formula; system; functional; remark; Bader charge of O (ground state) [e]; Bader charge of O (with the core hole, counting its charge) [e]
α-cristobalite SiO2(101) with 4.9 single silanols per nm²; "surface O atom (bonded to H and Si, and to Hf of the adsorbate; level with the adsorbate-free surface's top heavy atom) beside the adsorbed product of the step Hf-O-H* + Sn(NMe2)4 → Hf-O-Sn(NMe2)3* + HNMe2 (earlier: HfCl4 binds at O-H and loses Cl as HCl, then H2O replaces the grafted group's Cl with OH, releasing HCl (three times)), coverage 0.61 per nm²"; r2SCAN on r2SCAN+rVV10 geometries; the product may have lower forms; -1.50; -0.90